DFT results

Rh2PdAl (P4/mmm), on the lattice of Rh2CuAl; MS2; density of states within about 0.2 eV of the Fermi level 0.824 states/eV per atom; mean Fermi velocity 3.254 10⁵ m/s